Relaxed structures from a DFT study of Pb on Mg's site in MgZnO2 (Pmc21)

They can include metastable forms and reference structures, such as a clean host or a free molecule. Learned potentials proposed many of the starting structures, and made any amorphous part.

A periodic cell (Mg15O32PbZn16, charge +2), relaxed in r2SCAN with forces of up to 0.36 eV/Å left:
64
Lattice="-6.5291 5.614 5.1527 -6.5291 5.614 -5.1527 -6.5291 -5.614 5.1527" pbc="T T T"
Mg -6.525 4.589 -2.47
O -8.186 3.735 -1.983
O -4.865 3.734 -1.983
O -9.809 6.524 -1.967
Mg -9.712 0.947 -0.014
Mg -3.342 0.946 -0.015
Mg -6.527 0.972 0.001
Zn -8.168 3.74 -0.001
Zn -4.885 3.739 -0.002
Zn -11.393 3.861 -0.029
Mg -13.055 6.562 0.016
Mg -9.789 6.556 0.001
Zn -11.33 9.273 -0.026
Pb -13.052 0.929 0.063
O -6.526 4.721 0.532
O -11.343 1.921 0.627
O -8.143 1.877 0.607
O -4.91 1.877 0.606
O -13.057 4.67 0.606
O -9.774 4.701 0.62
O -11.415 7.447 0.603
O -13.053 10.18 0.654
Mg -6.525 4.602 2.485
Mg -9.788 -0.955 2.572
Mg -3.265 -0.956 2.571
Mg -6.527 -0.941 2.574
Zn -8.142 1.864 2.587
Zn -4.913 1.864 2.585
Mg -13.055 4.67 2.583
Mg -9.778 4.667 2.583
Zn -14.687 7.471 2.587
Zn -11.424 7.47 2.586
Zn -14.75 1.906 2.698
Zn -11.363 1.907 2.699
O -13.056 0.924 3.046
O -8.15 -1.874 3.161
O -4.903 -1.872 3.162
O -9.774 0.91 3.187
O -6.527 0.916 3.204
O -14.693 3.777 3.171
O -11.417 3.778 3.171
O -8.143 3.762 3.17
O -4.908 3.761 3.17
O -16.347 6.54 3.184
O -13.055 6.537 3.185
O -9.763 6.539 3.184
Zn -8.191 -1.755 5.123
Mg -13.055 0.968 5.081
Zn -8.246 3.658 5.127
Mg -9.793 0.941 5.155
Zn -14.67 3.782 5.158
Zn -11.438 3.781 5.158
O -14.677 1.872 5.683
O -11.433 1.872 5.685
O -8.238 -3.695 5.778
O -9.809 -0.914 5.773
O -8.166 1.832 5.756
O -16.331 4.708 5.753
O -13.054 4.717 5.763
O -9.776 4.707 5.753
Zn -14.758 1.913 7.639
Zn -11.353 1.915 7.641
Mg -9.803 -0.946 7.736
O -13.055 0.919 8.273

A periodic cell (Mg15O32PbZn16), relaxed in r2SCAN with forces of up to 0.11 eV/Å left:
64
Lattice="-6.5291 5.614 5.1527 -6.5291 5.614 -5.1527 -6.5291 -5.614 5.1527" pbc="T T T"
Mg -6.529 4.647 -2.391
O -8.211 3.731 -1.989
O -4.847 3.731 -1.989
O -9.824 6.519 -1.971
Mg -9.754 0.979 0.025
Mg -6.529 0.968 -0.003
Mg -3.304 0.98 0.024
Zn -8.214 3.717 -0.022
Zn -4.845 3.718 -0.022
Zn -11.389 3.807 0.022
Mg -13.059 6.574 0.004
Mg -9.808 6.572 -0.023
Zn -11.414 9.32 0.019
O -6.53 4.61 0.435
O -8.136 1.862 0.606
O -4.923 1.862 0.605
O -13.059 4.702 0.591
O -9.763 4.737 0.632
O -11.424 7.444 0.595
O -11.245 1.994 0.751
O -13.058 10.096 0.792
Mg -6.529 4.573 2.395
Mg -9.786 -0.947 2.561
Mg -6.53 -0.947 2.601
Mg -3.273 -0.947 2.561
Zn -8.157 1.87 2.584
Zn -4.901 1.87 2.584
Mg -13.059 4.679 2.562
Mg -9.768 4.684 2.598
Zn -14.695 7.477 2.575
Zn -11.422 7.477 2.575
Zn -14.691 1.89 2.723
Zn -11.427 1.89 2.723
O -8.162 -1.864 3.18
O -4.897 -1.864 3.18
O -9.764 0.906 3.181
O -6.529 0.924 3.195
O -14.697 3.817 3.167
O -11.42 3.817 3.166
O -8.133 3.764 3.175
O -4.925 3.764 3.174
O -13.059 6.544 3.181
O -16.352 6.559 3.206
O -9.765 6.56 3.206
O -13.059 0.938 3.279
Pb -6.532 -4.663 4.994
Mg -9.78 0.959 5.129
Zn -14.689 3.824 5.138
Zn -11.429 3.824 5.138
Zn -8.2 -1.807 5.175
Zn -8.173 3.707 5.173
Mg -13.059 0.973 5.336
O -14.759 1.943 5.631
O -11.358 1.943 5.631
O -8.164 1.831 5.748
O -16.346 4.723 5.748
O -9.771 4.723 5.748
O -9.826 -0.875 5.785
O -13.059 4.727 5.787
O -8.344 -3.619 5.904
O -13.058 0.914 7.605
Zn -14.755 1.922 7.607
Zn -11.361 1.922 7.607
Mg -9.819 -0.93 7.75

A periodic cell (Mg15O32PbZn16, charge +1, atomic moments summing to 0.9 μB), relaxed in r2SCAN:
64
Lattice="-6.5291 5.614 5.1527 -6.5291 5.614 -5.1527 -6.5291 -5.614 5.1527" pbc="T T T"
Mg -6.522 4.608 -2.46
O -8.189 3.733 -1.988
O -4.856 3.733 -1.988
O -9.804 6.519 -1.976
Mg -9.716 0.958 -0.012
Mg -6.522 0.965 -0.013
Mg -3.327 0.958 -0.012
Zn -8.178 3.732 -0.011
Zn -4.867 3.731 -0.011
Zn -11.388 3.843 -0.025
Mg -13.051 6.574 0.005
Mg -9.782 6.564 -0.016
Zn -11.361 9.287 -0.021
O -6.522 4.697 0.5
O -8.127 1.869 0.599
O -4.917 1.868 0.599
O -13.051 4.694 0.591
O -9.761 4.722 0.616
O -11.405 7.436 0.592
O -11.251 1.981 0.669
O -13.051 10.079 0.705
Mg -6.522 4.586 2.454
Mg -9.787 -0.953 2.558
Mg -3.258 -0.953 2.558
Mg -6.522 -0.946 2.575
Zn -8.143 1.859 2.579
Zn -4.903 1.859 2.579
Mg -13.052 4.67 2.563
Mg -9.772 4.668 2.578
Zn -14.684 7.472 2.572
Zn -11.418 7.472 2.572
Zn -14.72 1.901 2.678
Zn -11.383 1.901 2.678
O -13.051 0.922 3.122
O -8.153 -1.862 3.151
O -4.892 -1.863 3.151
O -9.77 0.906 3.177
O -6.522 0.913 3.195
O -14.687 3.792 3.163
O -11.416 3.792 3.163
O -8.14 3.757 3.157
O -4.904 3.756 3.157
O -16.335 6.537 3.182
O -13.051 6.533 3.173
O -9.767 6.538 3.182
Pb -6.521 -4.681 5.14
Zn -8.186 -1.772 5.127
Mg -9.792 0.95 5.137
Mg -13.052 0.973 5.131
Zn -8.213 3.674 5.132
Zn -14.674 3.79 5.144
Zn -11.43 3.789 5.144
O -8.169 1.823 5.744
O -14.69 1.89 5.668
O -11.413 1.889 5.668
O -16.329 4.712 5.742
O -9.774 4.711 5.742
O -8.321 -3.633 5.821
O -9.813 -0.893 5.768
O -13.052 4.72 5.763
Zn -14.749 1.91 7.636
Zn -11.354 1.91 7.636
Mg -9.801 -0.946 7.731
O -13.051 0.91 8.062

A periodic cell (Mg39O80PbZn40, charge +2), relaxed in r2SCAN:
160
Lattice="13.0582 0 0 6.5291 5.614 -10.3053 6.5291 11.228 5.1527" pbc="T T T"
Mg 9.801 4.64 -7.722
Mg 16.316 4.639 -7.723
Mg 13.058 4.65 -7.738
Zn 11.45 7.495 -7.716
Zn 14.668 7.491 -7.714
Mg 9.812 10.291 -7.723
Mg 13.057 10.278 -7.733
Mg 16.301 10.291 -7.723
Mg 19.585 10.294 -7.712
Mg 6.529 4.576 -7.615
Zn 8.225 7.512 -7.581
Zn 17.89 7.513 -7.583
O 6.528 6.524 -7.24
O 9.816 6.513 -7.123
O 13.058 6.516 -7.124
O 16.302 6.511 -7.122
O 11.429 9.369 -7.139
O 14.685 9.367 -7.14
O 17.947 9.388 -7.149
O 21.223 9.387 -7.149
O 13.055 12.151 -7.121
O 16.309 12.157 -7.123
O 19.583 12.161 -7.135
O 22.857 12.157 -7.123
Zn 11.436 3.745 -5.183
Zn 14.686 3.744 -5.182
Mg 6.529 6.552 -5.189
Mg 13.058 6.562 -5.153
Mg 13.058 12.155 -5.152
Mg 16.331 12.158 -5.153
Mg 19.587 12.192 -5.162
Mg 22.842 12.157 -5.153
Zn 14.797 14.867 -5.182
Zn 24.377 14.866 -5.18
Zn 17.968 14.968 -5.156
Zn 21.204 14.969 -5.157
Zn 4.873 3.715 -5.136
Zn 8.185 3.716 -5.135
Mg 9.815 6.551 -5.139
Mg 16.302 6.551 -5.138
Zn 11.43 9.347 -5.146
Zn 14.682 9.348 -5.146
Zn 8.161 9.363 -5.139
Zn 17.948 9.363 -5.139
O 6.53 4.681 -4.605
O 13.06 4.682 -4.556
O 8.156 7.456 -4.622
O 11.432 7.464 -4.562
O 14.685 7.465 -4.563
O 17.96 7.456 -4.621
O 9.794 10.293 -4.559
O 16.318 10.295 -4.559
O 19.585 10.311 -4.579
O 11.424 13.051 -4.556
O 14.691 13.053 -4.555
O 17.948 13.093 -4.583
O 21.225 13.093 -4.583
O 19.587 15.934 -4.555
O 9.809 4.678 -4.549
O 16.31 4.678 -4.547
O 13.057 10.296 -4.543
O 13.058 15.781 -4.493
O 16.308 15.933 -4.547
O 22.866 15.934 -4.548
Zn 11.336 1.908 -2.658
Zn 14.785 1.909 -2.657
Zn 4.913 1.864 -2.585
Zn 8.146 1.863 -2.586
Mg 6.529 4.647 -2.612
Mg 9.789 4.66 -2.583
Mg 13.058 4.661 -2.594
Mg 16.327 4.661 -2.581
Zn 8.157 7.47 -2.613
Zn 11.43 7.482 -2.574
Zn 14.681 7.482 -2.575
Zn 17.958 7.47 -2.613
Mg 9.799 10.249 -2.589
Mg 13.059 10.256 -2.572
Mg 16.318 10.25 -2.589
Mg 19.588 10.262 -2.607
Zn 11.422 13.057 -2.565
Zn 14.695 13.058 -2.564
Zn 17.954 13.082 -2.599
Zn 21.223 13.082 -2.599
O 4.896 3.744 -2.002
O 8.162 3.743 -2.003
O 11.432 3.735 -1.977
O 14.684 3.735 -1.975
O 6.529 6.518 -2.01
O 9.788 6.526 -1.989
O 13.056 6.513 -1.965
O 16.326 6.528 -1.989
O 8.158 9.348 -2.027
O 17.959 9.349 -2.027
O 11.427 9.357 -1.984
O 14.691 9.357 -1.984
O 9.784 12.123 -1.992
O 13.059 12.132 -1.968
O 16.333 12.123 -1.992
O 19.589 12.135 -2.013
O 11.403 14.947 -1.98
O 14.714 14.948 -1.98
O 17.96 14.965 -2.009
O 21.215 14.965 -2.008
Mg 19.59 12.18 -0.057
Mg 3.352 0.938 -0.013
Mg 9.707 0.938 -0.013
Mg 6.53 0.963 0.003
Zn 4.922 3.759 -0.01
Zn 8.138 3.758 -0.013
Zn 11.389 3.883 -0.016
Zn 14.726 3.882 -0.014
Mg 6.53 6.582 -0.031
Mg 9.78 6.601 -0.015
Mg 13.059 6.594 0.004
Mg 16.337 6.6 -0.014
Zn 8.17 9.358 -0.046
Zn 11.433 9.356 0.002
Zn 14.694 9.356 0.002
Zn 17.952 9.358 -0.047
Mg 9.799 12.162 -0.03
Mg 13.06 12.165 0.002
Mg 16.323 12.163 -0.031
Pb 13.061 0.933 0.068
O 1.727 1.928 0.636
O 4.913 1.881 0.596
O 8.147 1.881 0.597
O 11.334 1.928 0.634
O 3.294 4.721 0.605
O 6.531 4.718 0.599
O 9.764 4.721 0.605
O 13.057 4.689 0.61
O 8.15 7.492 0.58
O 11.42 7.473 0.592
O 14.697 7.472 0.593
O 17.968 7.492 0.58
O 9.788 10.303 0.591
O 13.062 10.3 0.612
O 16.336 10.305 0.592
O 19.59 10.317 0.555
O 11.42 13.065 0.588
O 14.701 13.065 0.588
O 17.963 13.078 0.558
O 21.218 13.077 0.558
Mg 6.529 10.202 2.49
Zn 4.897 7.471 2.562
Zn 8.151 7.472 2.562
Zn 11.414 7.491 2.58
Zn 14.692 7.492 2.581
Mg 9.794 10.266 2.551
Mg 13.058 10.266 2.581
Mg 16.323 10.266 2.552
O 19.589 12.142 3.118
O 8.152 9.379 3.169
O 11.416 9.377 3.167
O 14.701 9.378 3.167
O 17.965 9.378 3.17
O 9.785 12.139 3.188
O 13.058 12.141 3.186
O 16.333 12.14 3.187

A periodic cell (Mg39O80PbZn40), relaxed in r2SCAN with forces of up to 0.14 eV/Å left:
160
Lattice="13.0582 0 0 6.5291 5.614 -10.3053 6.5291 11.228 5.1527" pbc="T T T"
Mg 9.784 4.668 -7.718
Mg 13.057 4.674 -7.739
Mg 16.331 4.668 -7.719
Zn 11.424 7.485 -7.702
Zn 14.684 7.485 -7.702
Mg 9.792 10.284 -7.693
Mg 13.057 10.276 -7.716
Mg 16.324 10.282 -7.693
Mg 19.587 10.294 -7.693
Mg 6.528 4.626 -7.613
Zn 8.181 7.508 -7.605
Zn 17.933 7.506 -7.606
O 6.528 6.529 -7.094
O 9.81 6.524 -7.074
O 13.055 6.535 -7.102
O 16.302 6.524 -7.076
O 11.426 9.371 -7.127
O 14.688 9.371 -7.128
O 17.963 9.402 -7.08
O 21.211 9.404 -7.08
O 13.06 12.15 -7.113
O 16.328 12.158 -7.096
O 19.588 12.164 -7.088
O 22.849 12.16 -7.096
Zn 11.416 3.79 -5.189
Zn 14.695 3.789 -5.19
Zn 4.872 3.737 -5.104
Zn 8.181 3.737 -5.103
Mg 6.528 6.561 -5.114
Mg 9.799 6.573 -5.111
Mg 13.056 6.574 -5.133
Mg 16.314 6.574 -5.112
Zn 8.139 9.377 -5.092
Zn 11.426 9.355 -5.139
Zn 14.683 9.356 -5.14
Zn 17.974 9.378 -5.091
Mg 13.06 12.17 -5.14
Mg 16.341 12.172 -5.121
Mg 19.588 12.196 -5.11
Mg 22.836 12.172 -5.12
Zn 14.717 14.918 -5.147
Zn 24.46 14.915 -5.149
Zn 17.955 14.966 -5.125
Zn 21.225 14.966 -5.124
O 8.157 7.475 -4.555
O 17.957 7.475 -4.556
O 11.419 13.052 -4.554
O 14.7 13.054 -4.554
O 19.589 15.932 -4.555
O 6.527 4.684 -4.529
O 9.795 4.711 -4.505
O 13.057 4.701 -4.535
O 16.317 4.711 -4.507
O 11.431 7.479 -4.536
O 14.683 7.479 -4.538
O 9.799 10.301 -4.545
O 13.056 10.304 -4.529
O 16.313 10.3 -4.546
O 19.586 10.338 -4.474
O 17.956 13.095 -4.524
O 21.22 13.095 -4.523
O 16.311 15.934 -4.544
O 22.868 15.933 -4.544
O 13.059 15.696 -4.406
Zn 11.356 1.915 -2.703
Zn 14.767 1.916 -2.706
Zn 4.899 1.869 -2.555
Zn 8.16 1.869 -2.553
Mg 6.528 4.653 -2.552
Mg 13.058 4.651 -2.563
Zn 8.163 7.476 -2.567
Zn 11.433 7.488 -2.551
Zn 14.68 7.488 -2.553
Zn 17.949 7.477 -2.567
Mg 9.81 10.264 -2.585
Mg 13.057 10.277 -2.559
Mg 16.305 10.265 -2.586
Zn 11.434 13.102 -2.568
Zn 14.689 13.104 -2.568
Mg 9.796 4.665 -2.542
Mg 16.319 4.667 -2.543
Mg 19.586 10.298 -2.484
Zn 17.976 13.094 -2.514
Zn 21.202 13.091 -2.512
O 11.427 3.741 -1.958
O 14.689 3.74 -1.959
O 4.892 3.752 -1.967
O 8.164 3.753 -1.965
O 6.527 6.53 -1.962
O 8.185 9.355 -2.014
O 11.433 9.367 -1.964
O 14.682 9.367 -1.965
O 17.929 9.356 -2.014
O 9.81 12.13 -1.997
O 13.061 12.149 -1.953
O 16.311 12.131 -1.996
O 17.954 15.008 -2.015
O 21.219 15.007 -2.017
O 9.799 6.537 -1.948
O 13.057 6.521 -1.946
O 16.314 6.537 -1.948
O 19.588 12.162 -1.874
O 11.402 14.969 -1.935
O 14.713 14.971 -1.934
Pb 13.058 0.96 -0.162
Mg 3.323 0.968 0.024
Mg 6.53 0.958 0.01
Mg 9.737 0.969 0.025
Zn 4.901 3.755 0.027
Zn 8.159 3.756 0.029
Zn 11.398 3.81 0.033
Zn 14.724 3.812 0.032
Mg 6.529 6.579 0.015
Mg 9.795 6.589 0.023
Mg 13.059 6.583 0.024
Mg 16.323 6.59 0.022
Zn 8.204 9.333 -0.041
Zn 17.911 9.335 -0.04
Zn 11.432 9.363 0.023
Zn 14.685 9.363 0.023
Mg 9.831 12.173 -0.039
Mg 13.059 12.182 0.019
Mg 16.288 12.174 -0.038
Mg 19.587 12.192 0.174
O 19.587 10.213 0.452
O 17.872 13.142 0.481
O 21.305 13.141 0.478
O 4.931 1.876 0.613
O 8.129 1.875 0.614
O 3.291 4.737 0.638
O 6.529 4.711 0.62
O 9.771 4.735 0.638
O 13.06 4.71 0.634
O 8.165 7.474 0.609
O 11.429 7.483 0.614
O 14.689 7.484 0.614
O 17.953 7.476 0.609
O 9.795 10.315 0.615
O 13.059 10.313 0.631
O 16.321 10.317 0.617
O 11.435 13.081 0.615
O 14.683 13.081 0.617
O 1.823 1.987 0.739
O 11.238 1.985 0.739
Mg 6.53 10.187 2.403
O 19.59 12.143 2.47
Zn 4.894 7.482 2.598
Zn 8.17 7.481 2.598
Zn 11.428 7.495 2.605
Zn 14.691 7.495 2.605
Mg 9.784 10.286 2.59
Mg 13.058 10.273 2.604
Mg 16.332 10.287 2.592
O 8.142 9.382 3.168
O 11.415 9.38 3.186
O 14.702 9.38 3.186
O 17.975 9.382 3.167
O 13.058 12.147 3.196
O 9.78 12.161 3.205
O 16.339 12.161 3.206

A periodic cell (Mg39O80PbZn40, charge +1, atomic moments summing to 0.9 μB), relaxed in r2SCAN:
160
Lattice="13.0582 0 0 6.5291 5.614 -10.3053 6.5291 11.228 5.1527" pbc="T T T"
Mg 9.796 4.649 -7.722
Mg 16.323 4.65 -7.722
Mg 13.058 4.658 -7.739
Zn 11.437 7.49 -7.716
Zn 14.678 7.487 -7.714
Mg 9.802 10.285 -7.724
Mg 13.057 10.276 -7.731
Mg 16.311 10.284 -7.724
Mg 19.585 10.29 -7.715
Mg 6.53 4.593 -7.614
Zn 8.208 7.503 -7.606
Zn 17.915 7.503 -7.605
O 6.531 6.521 -7.164
O 9.816 6.514 -7.103
O 13.057 6.523 -7.12
O 16.303 6.515 -7.104
O 11.426 9.369 -7.139
O 14.687 9.368 -7.139
O 17.952 9.39 -7.13
O 21.219 9.39 -7.13
O 13.054 12.149 -7.122
O 16.314 12.155 -7.123
O 19.583 12.16 -7.126
O 22.852 12.155 -7.122
Zn 11.43 3.76 -5.179
Zn 14.692 3.76 -5.179
Mg 6.53 6.555 -5.158
Mg 13.058 6.567 -5.15
Mg 16.334 12.16 -5.153
Mg 19.587 12.189 -5.152
Mg 22.839 12.16 -5.152
Zn 14.755 14.889 -5.163
Zn 24.418 14.889 -5.162
Zn 17.958 14.967 -5.152
Zn 21.212 14.968 -5.151
Zn 4.877 3.728 -5.122
Zn 8.183 3.727 -5.122
Mg 9.808 6.559 -5.131
Mg 16.309 6.559 -5.131
Zn 8.154 9.361 -5.135
Zn 11.426 9.352 -5.148
Zn 14.682 9.352 -5.148
Zn 17.953 9.361 -5.135
Mg 13.058 12.162 -5.15
O 6.53 4.683 -4.569
O 13.06 4.691 -4.551
O 8.159 7.462 -4.591
O 11.431 7.471 -4.557
O 14.685 7.471 -4.558
O 17.959 7.462 -4.591
O 9.792 10.295 -4.556
O 16.318 10.295 -4.556
O 19.584 10.315 -4.554
O 11.416 13.044 -4.557
O 14.7 13.045 -4.556
O 17.951 13.091 -4.571
O 21.223 13.091 -4.57
O 19.586 15.927 -4.556
O 9.805 4.689 -4.533
O 16.315 4.69 -4.532
O 13.055 10.298 -4.542
O 16.311 15.93 -4.547
O 22.862 15.929 -4.548
O 13.058 15.697 -4.447
Zn 11.352 1.906 -2.666
Zn 14.766 1.908 -2.666
Zn 4.907 1.866 -2.572
Zn 8.154 1.866 -2.57
Mg 6.528 4.651 -2.586
Mg 9.791 4.664 -2.567
Mg 13.057 4.66 -2.584
Mg 16.324 4.665 -2.566
Zn 8.158 7.476 -2.593
Zn 11.43 7.488 -2.571
Zn 14.681 7.487 -2.572
Zn 17.955 7.476 -2.594
Mg 9.801 10.259 -2.589
Mg 13.059 10.266 -2.571
Mg 16.315 10.258 -2.59
Mg 19.587 10.273 -2.581
Zn 11.429 13.075 -2.569
Zn 14.696 13.075 -2.568
Zn 17.957 13.09 -2.582
Zn 21.225 13.091 -2.58
O 4.895 3.748 -1.99
O 8.163 3.748 -1.99
O 11.428 3.742 -1.98
O 14.687 3.743 -1.98
O 6.528 6.524 -1.991
O 9.792 6.534 -1.977
O 13.056 6.521 -1.965
O 16.321 6.535 -1.977
O 8.164 9.357 -2.02
O 11.428 9.364 -1.981
O 14.689 9.363 -1.981
O 17.952 9.357 -2.021
O 9.794 12.128 -1.99
O 13.062 12.139 -1.964
O 16.329 12.128 -1.991
O 19.59 12.146 -1.991
O 11.402 14.954 -1.959
O 14.717 14.954 -1.958
O 17.959 14.978 -2.008
O 21.217 14.979 -2.007
Mg 3.345 0.948 -0.004
Mg 9.714 0.948 -0.002
Pb 13.06 0.947 0.002
Mg 6.53 0.955 0.002
Zn 4.91 3.754 0.003
Zn 8.15 3.756 0.003
Zn 11.39 3.849 -0.005
Zn 14.725 3.85 -0.005
Mg 6.529 6.582 -0.014
Mg 9.784 6.602 -0.004
Mg 13.058 6.589 0.005
Mg 16.333 6.602 -0.004
Zn 8.177 9.359 -0.04
Zn 11.432 9.361 0.006
Zn 14.693 9.361 0.006
Zn 17.943 9.36 -0.041
Mg 9.807 12.171 -0.029
Mg 13.061 12.176 0.007
Mg 16.315 12.172 -0.03
Mg 19.59 12.19 -0.022
O 19.589 10.302 0.527
O 17.942 13.097 0.534
O 21.238 13.097 0.533
O 4.926 1.876 0.598
O 8.134 1.877 0.599
O 3.295 4.735 0.607
O 6.529 4.715 0.602
O 9.764 4.736 0.607
O 13.058 4.701 0.609
O 8.152 7.494 0.586
O 11.424 7.48 0.593
O 14.693 7.479 0.594
O 17.964 7.494 0.586
O 9.791 10.31 0.598
O 13.062 10.307 0.613
O 16.331 10.312 0.599
O 11.425 13.073 0.598
O 14.697 13.073 0.599
O 1.811 1.978 0.682
O 11.251 1.977 0.683
Mg 6.528 10.201 2.469
Zn 4.894 7.476 2.572
Zn 8.154 7.476 2.571
Zn 11.417 7.492 2.583
Zn 14.69 7.492 2.584
Mg 9.789 10.272 2.565
Mg 13.058 10.268 2.582
Mg 16.327 10.272 2.566
O 19.589 12.142 2.924
O 8.15 9.375 3.167
O 11.416 9.377 3.167
O 14.699 9.377 3.168
O 17.965 9.375 3.168
O 9.785 12.146 3.188
O 13.059 12.142 3.186
O 16.333 12.146 3.189

A periodic cell (Mg15O32PbZn16, charge +2), relaxed in HSE06 with forces of up to 0.16 eV/Å left:
64
Lattice="-6.5291 5.614 5.1527 -6.5291 5.614 -5.1527 -6.5291 -5.614 5.1527" pbc="T T T"
Mg -6.526 4.601 -2.472
O -8.181 3.737 -1.986
O -4.871 3.737 -1.986
O -9.807 6.528 -1.968
Mg -9.706 0.941 -0.016
Mg -3.346 0.942 -0.016
Mg -6.526 0.97 0.003
Zn -8.166 3.737 -0.006
Zn -4.886 3.738 -0.006
Zn -11.396 3.864 -0.033
Mg -13.055 6.566 0.015
Mg -9.788 6.556 0.003
Zn -11.328 9.268 -0.03
Pb -13.053 0.934 0.059
O -6.526 4.72 0.538
O -11.344 1.913 0.621
O -8.143 1.877 0.606
O -4.909 1.877 0.607
O -13.055 4.674 0.605
O -9.774 4.699 0.614
O -11.415 7.447 0.605
O -13.056 10.199 0.648
Mg -6.526 4.599 2.491
Mg -9.792 -0.951 2.571
Mg -3.26 -0.951 2.571
Mg -6.526 -0.942 2.571
Zn -8.137 1.862 2.585
Zn -4.916 1.862 2.585
Mg -13.055 4.67 2.584
Mg -9.778 4.667 2.581
Zn -14.683 7.47 2.588
Zn -11.427 7.47 2.588
Zn -14.744 1.906 2.706
Zn -11.366 1.906 2.706
O -13.055 0.928 3.058
O -8.153 -1.869 3.161
O -4.899 -1.869 3.161
O -9.774 0.914 3.185
O -6.526 0.913 3.202
O -14.694 3.777 3.17
O -11.416 3.776 3.17
O -8.145 3.759 3.168
O -4.907 3.759 3.168
O -16.341 6.537 3.183
O -13.055 6.535 3.185
O -9.769 6.537 3.183
Zn -8.185 -1.749 5.12
Mg -13.055 0.967 5.088
Zn -8.253 3.654 5.122
Mg -9.793 0.943 5.156
Zn -14.672 3.778 5.155
Zn -11.438 3.778 5.156
O -14.677 1.871 5.695
O -11.434 1.871 5.694
O -8.238 -3.7 5.774
O -9.807 -0.915 5.767
O -8.166 1.833 5.758
O -16.331 4.704 5.751
O -13.055 4.713 5.759
O -9.779 4.705 5.752
Zn -14.766 1.917 7.648
Zn -11.344 1.916 7.648
Mg -9.803 -0.947 7.733
O -13.055 0.916 8.286

A periodic cell (Mg15O32PbZn16, charge +1, net moment 1 μB), relaxed in HSE06 with forces of up to 0.11 eV/Å left:
64
Lattice="-6.5291 5.614 5.1527 -6.5291 5.614 -5.1527 -6.5291 -5.614 5.1527" pbc="T T T"
Mg -6.522 4.615 -2.464
O -8.184 3.734 -1.987
O -4.86 3.734 -1.987
O -9.803 6.527 -1.977
Mg -9.715 0.953 -0.012
Mg -6.522 0.962 -0.011
Mg -3.329 0.953 -0.012
Zn -8.175 3.731 -0.012
Zn -4.87 3.731 -0.012
Zn -11.387 3.839 -0.023
Mg -13.051 6.569 0.004
Mg -9.783 6.561 -0.015
Zn -11.361 9.286 -0.019
O -6.522 4.691 0.509
O -8.129 1.869 0.598
O -4.916 1.869 0.598
O -13.051 4.687 0.59
O -9.761 4.715 0.612
O -11.406 7.44 0.591
O -11.267 1.966 0.659
O -13.051 10.106 0.694
Mg -6.522 4.593 2.463
Mg -9.789 -0.949 2.56
Mg -6.522 -0.945 2.574
Mg -3.256 -0.949 2.56
Zn -8.142 1.861 2.577
Zn -4.903 1.861 2.577
Mg -13.051 4.672 2.565
Mg -9.773 4.672 2.578
Zn -14.682 7.475 2.571
Zn -11.421 7.475 2.571
Zn -14.72 1.902 2.676
Zn -11.383 1.902 2.677
O -13.051 0.929 3.127
O -8.155 -1.862 3.154
O -4.89 -1.862 3.155
O -9.77 0.913 3.176
O -6.522 0.917 3.191
O -14.688 3.788 3.165
O -11.415 3.788 3.165
O -8.141 3.755 3.16
O -4.904 3.755 3.16
O -16.333 6.544 3.179
O -13.051 6.538 3.171
O -9.769 6.544 3.179
Pb -6.522 -4.682 5.131
Zn -8.187 -1.775 5.13
Mg -9.79 0.947 5.138
Mg -13.051 0.968 5.136
Zn -8.213 3.672 5.133
Zn -14.673 3.784 5.143
Zn -11.429 3.784 5.143
O -8.167 1.826 5.744
O -14.691 1.888 5.672
O -11.412 1.888 5.672
O -16.327 4.705 5.741
O -9.775 4.705 5.741
O -8.307 -3.648 5.811
O -9.812 -0.899 5.765
O -13.051 4.712 5.76
Zn -14.75 1.913 7.635
Zn -11.353 1.914 7.635
Mg -9.801 -0.942 7.731
O -13.051 0.917 8.079

A periodic cell (Mg15O32PbZn16), relaxed in HSE06 with forces of up to 0.17 eV/Å left:
64
Lattice="-6.5291 5.614 5.1527 -6.5291 5.614 -5.1527 -6.5291 -5.614 5.1527" pbc="T T T"
Mg -6.53 4.65 -2.387
O -8.211 3.733 -1.982
O -4.849 3.733 -1.981
O -9.822 6.524 -1.974
Mg -9.762 0.979 0.023
Mg -6.53 0.966 0.002
Mg -3.297 0.979 0.023
Zn -8.212 3.716 -0.016
Zn -4.847 3.716 -0.015
Zn -11.394 3.803 0.018
Mg -13.059 6.574 0.004
Mg -9.814 6.568 -0.024
Zn -11.42 9.321 0.025
O -6.53 4.607 0.443
O -8.141 1.859 0.609
O -4.918 1.858 0.609
O -13.059 4.702 0.59
O -9.768 4.732 0.631
O -11.425 7.446 0.598
O -11.273 1.982 0.74
O -13.059 10.118 0.793
Mg -6.53 4.582 2.406
Mg -6.529 -0.95 2.599
Mg -9.788 -0.945 2.563
Mg -3.271 -0.945 2.563
Zn -8.156 1.873 2.588
Zn -4.903 1.873 2.588
Mg -16.349 4.686 2.599
Mg -13.059 4.686 2.562
Mg -9.768 4.686 2.599
Zn -14.694 7.48 2.576
Zn -11.423 7.481 2.576
Zn -14.693 1.898 2.72
Zn -11.424 1.898 2.72
O -8.163 -1.865 3.177
O -4.895 -1.865 3.177
O -9.766 0.91 3.179
O -6.529 0.922 3.193
O -14.696 3.821 3.165
O -11.421 3.821 3.165
O -8.134 3.765 3.179
O -4.925 3.765 3.179
O -13.059 6.549 3.184
O -16.35 6.561 3.202
O -9.767 6.561 3.202
O -13.058 0.944 3.27
Pb -6.531 -4.673 4.979
Mg -9.774 0.954 5.128
Zn -14.693 3.817 5.134
Zn -11.425 3.817 5.134
Zn -8.194 -1.811 5.171
Zn -8.168 3.707 5.177
Mg -13.058 0.974 5.343
O -14.766 1.939 5.627
O -11.35 1.939 5.628
O -16.347 4.722 5.748
O -9.77 4.722 5.748
O -9.82 -0.882 5.783
O -8.163 1.833 5.75
O -13.059 4.72 5.782
O -8.315 -3.632 5.893
O -13.058 0.918 7.608
Zn -14.754 1.92 7.603
Zn -11.363 1.92 7.603
